First-principles data

InAl3As4 (space group #215), interstitial silicon, atomically ordered alloy by DD-RSH-CAM (remark: a lower state may be missing; the guest may have taken a host atom's site; a further charge may be stable; this method missed its lab check) → upper limit of the stable charge-state range 4 e
Al8SbAs7 (space group #216), vanadium incorporated on the aluminum sublattice, ordered alloy, 16e site, first shell of 3 As and 1 Sb atoms, mean neighbour distance 2.49 Å by DD-RSH-CAM (remark: this method missed its lab check) → upper limit of the stable charge-state range 0.00 e, lowest stable defect charge state -1 e
Al7BN8 (space group #8), carbon incorporated on the nitrogen sublattice, ordered alloy, 2a site coordinated by 1 B and 3 Al at an average distance of 1.83 Å by DD-RSH-CAM (remark: a further charge may be stable; this method missed its lab check) → upper limit of the stable charge-state range 5 e
tetragonal barium titanate (space group #99), lithium incorporated on the barium sublattice by r2SCAN with HSE06 band edges (remark: the perfect host is probably unstable at 0 K; this method missed its lab check) → upper limit of the stable charge-state range 1 e, lowest stable defect charge state -1 e
zinc-blende ZnS, nitrogen incorporated on the sulfur sublattice by DD-RSH-CAM (remark: a lower state may be missing; a further charge may be stable; this method missed its lab check) → upper limit of the stable charge-state range 2 e, lowest stable defect charge state -1 e
Mg3CdTe4 (space group #215), arsenic incorporated on the tellurium sublattice, atomically ordered alloy by r2SCAN+rVV10 with HSE06 band edges (remark: this method missed its lab check) → upper limit of the stable charge-state range 1 e, lowest stable defect charge state -1 e
Ga3AlP4 (space group #215), lead incorporated on the gallium sublattice, atomically ordered alloy by r2SCAN with HSE06 band edges (remark: this method missed its lab check) → upper limit of the stable charge-state range 1 e, lowest stable defect charge state -1 e
MgZn3Se4 (space group #215), iron incorporated on the magnesium sublattice, atomically ordered alloy by r2SCAN with HSE06 band edges (remark: this method missed its lab check) → upper limit of the stable charge-state range 1 e
rock-salt lead selenide, interstitial arsenic by DD-RSH-CAM (remark: a lower state may be missing; a charge may not be stable; a further charge may be stable; this method missed its lab check) → upper limit of the stable charge-state range 3 e
rhombohedral perovskite lanthanum aluminate, interstitial fluorine by DD-RSH-CAM (remark: a lower state may be missing; this method missed its lab check) → upper limit of the stable charge-state range 1 e, lowest stable defect charge state -1 e
hexagonal cadmium selenide, palladium incorporated on the cadmium sublattice by DD-RSH-CAM → upper limit of the stable charge-state range 1 e, lowest stable defect charge state -1 e
Ge4Se3S (space group #2), interstitial cobalt, atomically ordered alloy by DFT-HSE06 (remark: a lower state may be missing; a charge may not be stable; this method missed its lab check) → upper limit of the stable charge-state range 2 e
GaAlSb2 (space group #115), iron incorporated on the aluminum sublattice, atomically ordered alloy by DD-RSH-CAM (remark: this method missed its lab check) → upper limit of the stable charge-state range 0.00 e, lowest stable defect charge state -1 e
rhombohedral bismuth telluride (space group #166), hydrogen incorporated on the tellurium sublattice, Wyckoff position 6c, coordinated by 3 Bi and 2 Te at 3.36 Å on average by r2SCAN+rVV10 with HSE06 band edges (remark: a charge may not be stable; this method missed its lab check) → upper limit of the stable charge-state range 1 e, lowest stable defect charge state -3 e
gallium phosphide (GaP), strontium incorporated on the gallium sublattice by DD-RSH-CAM (remark: this method missed its lab check) → upper limit of the stable charge-state range 1 e, lowest stable defect charge state -1 e
MgZn7Se8 (space group F-43m), interstitial Au, an ordered alloy by DFT-HSE06 (remark: a lower state may be missing; this method missed its lab check) → upper limit of the stable charge-state range 1 e, lowest stable defect charge state 0.00 e
B20 ruthenium monosilicide, interstitial argon by DD-RSH-CAM (remark: a lower state may be missing; the carriers may be the host's own; a charge may not be stable; a further charge may be stable; this method missed its lab check) → upper limit of the stable charge-state range 2 e
arsenic triselenide (As2Se3) (space group #12), niobium incorporated on the arsenic sublattice, 4i Wyckoff site, 6 Se neighbours, mean distance 2.68 Å by r2SCAN+rVV10 with HSE06 band edges (remark: this method missed its lab check) → upper limit of the stable charge-state range 2 e
tetragonal tin monoxide, cerium incorporated on the tin sublattice by r2SCAN+rVV10 with HSE06 band edges (remark: a further charge may be stable; this method missed its lab check) → upper limit of the stable charge-state range 1 e, lowest stable defect charge state 0.00 e
Ga7AlAs8 (space group #216), ruthenium incorporated on the aluminum sublattice, atomically ordered alloy by r2SCAN with HSE06 band edges → upper limit of the stable charge-state range 1 e, lowest stable defect charge state -1 e
In3AlAs4 (space group P-43m), Br on As's site, an ordered alloy by DFT-HSE06 → upper limit of the stable charge-state range 2 e, lowest stable defect charge state 0.00 e
zinc-blende aluminum phosphide (space group #216), sodium incorporated on the aluminum sublattice by DD-RSH-CAM (remark: a further charge may be stable) → upper limit of the stable charge-state range 1 e
ceria (CeO2) (space group Fm-3m), Ag on Ce's site by DFT-HSE06 (remark: a further charge may be stable) → upper limit of the stable charge-state range 4 e, lowest stable defect charge state -3 e
InAlP2 (space group #115), chromium incorporated on the indium sublattice by DFT-HSE06 (remark: this method missed its lab check) → upper limit of the stable charge-state range 1 e